Calculated properties

NO* ⟶ N* + O* dissociation on the Si-terminated (111) facet of TiSi2 (C54 phase) by rev-vdW-DF2 → d_TS(N-O), breaking bond 1.66 Å, magnitude of the imaginary vibrational wavenumber at the saddle point, slab kept rigid 420 1/cm, Bader charge on the adsorbate in the transition state (net) -2.27 e, ΔZPE‡ (forward) -0.04 eV
beta-Si3N4 (0001) with 6.0 OH and 6.0 NH groups per nm², reaction N-H* + Hf(OtBu)4 → N-Hf(OtBu)3* + tBuOH (Hf(OtBu)4 = tetrakis(tert-butoxo)hafnium), 1.50 nm² periodic slab, gas held at 10 Pa by transition-state theory on HSE06-D3(BJ)//r²SCAN+rVV10 (remark: r2SCAN+rVV10 missed its lab check on sticking probabilities; a higher saddle may lie on the way; the slab has a lower form; with estimated vibrations) → log10 of the rate constant from the adsorbed state in s⁻¹ at 250 °C -5.1
elementary step SiSiSi* + * → Si2* + Si* on Rh(211) by RPBE//rev-vdW-DF2 (remark: not checked against measurements; an adsorbate's atoms are at most weakly bonded to each other) → surface reaction energy ΔE, each adsorbate in its own cell -0.23 eV
elementary step CH3CCH* + * → CH3CC* + H* on Ru(10-15) by harmonic transition-state theory on optB88-vdW//rev-vdW-DF2 (remark: the same calculation in rev-vdW-DF2 missed its lab check on barriers) → log₁₀ of the forward rate constant k_f (s⁻¹) at 200 °C 12.3, log₁₀ of the forward rate constant k_f (s⁻¹) at 300 °C 12.5, log₁₀ of the forward rate constant k_f (s⁻¹) at 400 °C 12.6, base-10 logarithm of the per-site reverse rate constant in s⁻¹ at 300 °C and unit coverages 6.9, log10 of the fraction of gas-phase collisions with the surface that lead to reaction at 300 °C 0.0
amorphous Ta2O5 with 4.7 OH per 100 Å² of surface, reaction [C4H9O3P]H* + Ru(EtCp)2 → [C4H9O3P]Ru(EtCp)* + EtCpH (Ru(EtCp)2 = bis(ethylcyclopentadienyl)ruthenium) at a full inhibitor layer of butylphosphonic acid (bound by BuPO3H2 + OH* → PC4H10O3* + H2O; 4.7 per nm²), less one molecule per cell,, A = 1.27 nm² per cell by rev-vdW-DF2//r²SCAN+rVV10 (remark: not checked against measurements; from a constrained structure, not a true saddle; one patch of a glass that a learned potential made; the reference layer relaxed to a lower form; the slab has a lower form) → apparent barrier (transition state vs. separated reactants) 0.38 eV, activation energy E_a referenced to the adsorbed state 1.07 eV
*CH3C(CH)CH3 → *CH3C(C)CH3 + *H on Al3Ti(110) (Al-terminated) by optB88-vdW//rev-vdW-DF2 (remark: not checked against measurements) → surface reaction energy ΔE, each adsorbate in its own cell 0.12 eV
reaction Al(dmap)(CH3)* → Al(CH3)* + dmap* on Cu(111), dmap: 1-dimethylamino-2-propoxide by r²SCAN+rVV10//rev-vdW-DF2 (remark: the same calculation in rev-vdW-DF2 missed its lab check; the saddle has no imaginary mode on a rigid slab; DFT didn't follow the whole path) → activation energy from the adsorbed reactant 1.42 eV
PF3 on Si-terminated tetragonal MoSi2(112) by rev-vdW-DF2 (remark: this method missed its lab check) → E_ads (negative if bound) -0.40 eV, energy of formation from HF(g), PH3(g) and H2(g) -1.80 eV
cubic Al3Li in Pm-3m, No. 221, Li interstitial by PBEsol + dilute-defect thermodynamics (remark: not checked against measurements; a host atom left its site as it relaxed; defects are too plentiful for the dilute model) → low-T effective defect formation energy, E_f^eff, for the on-stoichiometry crystal 1.98 eV
product complex of the gas-phase reaction Si(CH3)3(N(CH3)2) + Si(OH)3(Si(OH)3) → Si(CH3)3(Si(OH)3) + Si(OH)3(N(CH3)2), singlet; second reactant: a molecular model of an oxygen vacancy, which is an Si-Si bond; surface modeled: silica by ωB97X-D3(BJ) → relative entropy at 298 K and 1 bar (vs. separated reactants) -192.6 J/(mol K), net charge of the first reactant fragment from Hirshfeld population analysis 0.02 e
Ir adatom on free-standing O-doped 1H-MoS2 monolayer (one upper-face S replaced by O) by RPBE on r²SCAN+rVV10 geometries (remark: not checked against measurements) → activation energy for passing through the sheet from above, starting from the landing site 2.60 eV, energy barrier for penetration through the sheet from below, measured from the landing site 3.17 eV
O on Se's site in free-standing monolayer WSe2 (2H) under 4% biaxial tension by rev-vdW-DF2 (remark: a lower bound, as the guest's own compounds aren't counted; not checked against measurements) → defect formation energy in the neutral charge state, W-rich limit, O2 gas as the O reservoir -1.93 eV, defect formation energy in the neutral charge state, Se-rich limit, O2 gas as the O reservoir -1.25 eV
zircon-type HfSiO4, defect pair of N replacing O and the H interstitial, charge 0, atom: O with 1 Si at 1.63 Å and 2 Hf at 2.14 to 2.29 Å, 2.1 Å from the defect by HSE06 ΔSCF on r²SCAN geometries (remark: such values missed their lab check) → O 1s BE shift vs. pristine crystal 0.09 eV
O interstitial in 1:2:1 (In:Ga:Zn) amorphous In-Ga-Zn oxide, at a site where it rests at charge 0 as a peroxide ion, with O bonded to Ga at 1.91 Å, Ga at 2.11 Å, and O bonded to Ga at 1.95 Å, Zn at 2.03 Å, Fermi level at the conduction band minimum, against ½O2 by HSE06 (relaxed in HSE06) (remark: a learned potential made the glass; not checked against measurements, and a related check on crystals missed; one site in one model; includes a lasting rearrangement of the glass) → energy required to form the defect in charge state -1 0.34 eV, energy required to form the defect in charge state -2 -1.14 eV
a-GaZnO (Ga:Zn = 1:2), O atom (bonded to 1 Ga and 2 Zn at 1.78 to 1.93 Å), undefected host, quenched structure no. 2 by r²SCAN (remark: such values missed their lab check; a learned potential made the glass) → ¹⁷O NMR quadrupolar coupling parameter C_Q 5.13 MHz, electric-field-gradient (EFG) asymmetry η 0.65
diamond cubic Si, defect pair of a Ge substitutional and a N substitutional, charge 0, spin 1/2, about C3v symmetry, nucleus: N with 3 Si at 1.84 Å, part of the defect, 3.09 Å from the atom with the most spin by HSE (remark: sensitive to the k-mesh) → local p-channel spin population (PAW-sphere projection) 0.032 electrons
the gas-phase dissociative ionization e⁻ + Ir(NMe2)2 → Ir(NMe2) + NMe2⁺ + 2 e⁻ by ωB97M-V//ωB97X-D3(BJ) (remark: not checked against measurements; a ground state's spin is unsure; the ion is taken intact, though it has a lower isomer) → thermodynamic energy threshold E_thr at 0 K 12.11 eV
process HfOBr(g) + e⁻ → HfBr(g) + O⁺(g) + 2e⁻ by r²SCAN-D4//ωB97X-D3(BJ) (remark: not checked against measurements) → thermodynamic energy threshold E_thr at 0 K 21.62 eV
step acac → CH3C(O)CHC(CH2)O + H with all species adsorbed on platinum (111), acac: acetylacetonate by harmonic transition-state theory on optB88-vdW//rev-vdW-DF2 (remark: the same calculation in rev-vdW-DF2 missed its lab check on barriers) → log₁₀ of the forward rate constant k_f (s⁻¹) at 200 °C 6.1, log₁₀ of the forward rate constant k_f (s⁻¹) at 300 °C 7.4, log₁₀ of the forward rate constant k_f (s⁻¹) at 400 °C 8.3, base-10 logarithm of the per-site reverse rate constant in s⁻¹ at 300 °C and unit coverages 4.6
In-Ga-Zn oxide (amorphous, 2:1:1 metal atomic ratio), O atom (bonded to 2 In and 2 Ga; 2.49 Å from the defect) at an O vacancy holding one H (charge -1; as H on metal; the missing O was bonded to 2 Ga and 1 Zn; nearest metals Ga at 1.7 Å, Ga at 1.9 Å, Zn at 2.4 Å, Ga at 2.6 Å and Ga at 3.7 Å) by LAK on r²SCAN geometries (remark: such values missed their lab check; a learned potential made the glass; the structure isn't a minimum in HSE06; metals trap two of the electrons, and in HSE06 such forms are almost never as stable as charge +1) → ¹⁷O NMR quadrupolar coupling parameter C_Q 1.83 MHz
monoclinic ZrO2 in P21/c, No. 14, defect pair of the H interstitial and the H interstitial, charge -1, spin 1/2, about C1 symmetry, nucleus: Zr with 7 O at 2.06 to 2.28 Å, 3.32 Å from the atom with the most spin by DD-PBE0 on HSE06 geometries (remark: this charge is never the stable one) → ∫(ρ↑ − ρ↓) dV over the atom's Voronoi cell 0.038 electrons
amorphous In-Zn oxide (In:Zn = 1:1), Zn atom (bonded to 5 O at 1.91 to 2.45 Å), defect-free, quenched sample 2 by r²SCAN with semicore states (remark: such values missed their lab check; a learned potential made the glass) → zinc-67 quadrupolar coupling C_Q 21.8 MHz
OSG (SiCOH) with two methyl groups per three Si atoms (modeled as Si27C18O45H54), reaction Si-O + H2 → Si-H + H-O of one molecule with one Si-O bond, pre-reactive complex, one typical scissile bond (1.64 Å), attack at Si bearing 3 O and 1 C, leaving-group O attached to 2 Si, angle at O of 134° by r²SCAN+rVV10 (remark: the glass is a bond-switching model) → leaving-group distance d(Si–O_lg) at the attacked Si 1.64 Å, separation between the Si under attack and the incoming molecule's attacking H 4.00 Å, d(H_attacking–H_transferred) 0.75 Å, distance of the transferred hydrogen atom from the leaving oxygen atom 3.83 Å
bare Co(0001), HfI4 adsorbed, 0.84 nm² cell by r²SCAN+rVV10 → adsorption-induced change in cell dipole moment, positive with the positive end outward 0.46 e Å, ΔΦ -1.00 eV, ZPVE contribution to the adsorption energy 0.00 eV, entropy of adsorption in the harmonic approximation at 250 °C and 1 bar -185 J/(mol K)
Si-N bond-breaking reaction in wet etching of silicon nitride (modeled as a Si(NH2)3-NH2 cluster) by aqueous OH⁻ with N(CH3)4⁺, associative mechanism, 3 additional explicit waters, preformed etchant complex at 1 mol/L by r²SCAN-D4/SMD//B3LYP-D4 (remark: this method missed its lab check; the change with temperature is unreliable; ωB97M-V's Si-N barriers are far below those from measured etch rates) → decadic logarithm of the Eyring–Polanyi rate per bond in s⁻¹ at 80 °C with the pre-formed etchant complex at 1 mol dm⁻³ 1.9
a-GaZnO (Ga:Zn = 5:1), Ga atom (neighbours O at 1.81, 1.84, 1.86 and 1.94 Å; nearest metal Ga at 3.06 Å; 3.1 Å from the defect) at an O vacancy (charge +1; the missing O was bonded to 2 Ga and 2 Zn; nearest metals Ga at 2.0 Å, Ga at 2.1 Å, Zn at 2.5 Å, Zn at 2.7 Å and Ga at 3.1 Å) by r²SCAN (remark: not checked against measurements; a learned potential made the glass; this method's Ga and In couplings were 30 to 70% too small in two measured radicals; the isotropic part lacks core polarization; this form is never the stable one in HSE06) → isotropic hyperfine parameter for ⁶⁹Ga 139 MHz, ⁶⁹Ga hyperfine tensor principal component with the smallest absolute value 137 MHz, intermediate-magnitude ⁶⁹Ga A-tensor principal component 137 MHz, principal value of A(⁶⁹Ga) with the largest magnitude 145 MHz
Hf5Pd9P7 in Amm2, r2SCAN structure, axes a < c < b by GGA-PBEsol → mean Fermi velocity v_F 2.46 ×10⁵ m/s
a-InGaO (In:Ga = 3:1), O atom (bonded to 3 In and 1 Ga at 1.87 to 2.56 Å), undefected host, quenched structure no. 2 by r²SCAN (remark: such values missed their lab check; a learned potential made the glass) → ¹⁷O NMR quadrupolar coupling parameter C_Q 3.28 MHz, electric-field-gradient (EFG) asymmetry η 0.31
tetragonal polymorph of HfO2 (P42/nmc) with 12.5% of its cation sites taken by Al and 12.5% by Ta, zero external stress, random alloy modelled by one Hf24Al4Ta4O64 SQS by r²SCAN (remark: not checked against measurements; the tetragonal cell is distorted, and is tetragonal only on average) → shortest lattice parameter of the pseudocubic cell 5.011 Å, b_pc (a_pc ≤ b_pc ≤ c_pc) 5.049 Å, long-axis lattice parameter of the pseudocubic cell 5.241 Å
amorphous In2O3, O atom (bonded to 4 In; 2.38 Å from the defect) at an O vacancy holding two H (charge 0; as two H on metals; the missing O was bonded to 4 In; nearest metals In at 2.0 Å, In at 2.2 Å, In at 2.3 Å, In at 2.6 Å and In at 3.7 Å) by r²SCAN (remark: such values missed their lab check; a learned potential made the glass) → ¹⁷O NMR quadrupolar coupling parameter C_Q -2.98 MHz, electric-field-gradient (EFG) asymmetry η 0.44
adsorbed-state dissociation Al(CH3CH(CH2)CH3)I2* → AlI2* + CH3CH(CH2)CH3* on Al3Sc(111) terminated by both Al and Sc by RPBE//rev-vdW-DF2 → activation energy from the adsorbed reactant 1.18 eV, E_TS relative to the gas-phase reactant 0.22 eV
a single Au adatom on Al(111) by RPBE (remark: the same calculation in r2SCAN+rVV10 missed its lab check on barriers) → lowest hopping diffusion barrier 0.127 eV, E_exch, barrier for swapping with a top-layer atom 0.552 eV